LDA predicts that cubic InLiRbCsCl6 [F-43m] (remark: doubtful) has a hole mass (harmonic mean over directions) of 1.158 m_e.

PBEsol+U gives Ag3AuCl4 [P-43m] a hole mass (harmonic mean over directions) of 0.545 m_e.

PBEsol predicts that monoclinic MoWS$_6$ [No. 4] has a hole mass (harmonic mean over directions) of 0.974 m_e.

PBE gives tetragonal Ti$_2$CaSr$_2$O$_7$ [No. 107] (+1.5% [001] uniaxial strain, lateral dimensions fixed) a hole mass (harmonic mean over directions) of 1.379 m_e, an energy relative to the unstrained cell of 1.974 meV/atom and a uniaxial stress, positive in tension of 3.541 GPa.

PBE+D3(BJ) gives trigonal Mo$_2$SSe$_2$Te [No. 164] a hole mass (harmonic mean over directions) of 2.127 m_e.

PBE+D3(BJ) predicts that W3MoS8 [P-6m2] (+1.5% biaxial strain in the (0001) plane) has a hole mass (harmonic mean over directions) of 0.618 m_e, an energy relative to the unstrained cell of 6.790 meV/atom and a mean in-plane stress, positive in tension of 4.236 GPa.

r2SCAN gives orthorhombic SnMgSiO$_5$ [No. 38] (+2.4% [001] uniaxial strain, lateral dimensions fixed) (remark: doubtful) a hole mass (harmonic mean over directions) of 2.766 m_e.

PBE+D3(BJ) gives rhombohedral Al$_2$PAs [No. 160] a hole mass (harmonic mean over directions) of 0.275 m_e.

WC predicts that InAl3O6 [Cm] (-2.25% biaxial strain in the (100) plane) has a hole mass (harmonic mean over directions) of 3.073 m_e.

r2SCAN predicts that rhombohedral SnBi$_2$PbO$_6$ [No. 146] has a hole mass (harmonic mean over directions) of 1.278 m_e.

PBEsol gives tetragonal RbCsGe$_2$Cl$_6$ [No. 123] a hole mass (harmonic mean over directions) of 0.057 m_e.

LAK predicts that tetragonal PbSi$_2$N$_4$ [No. 122] (remark: doubtful) has a hole mass (harmonic mean over directions) of 3.155 m_e.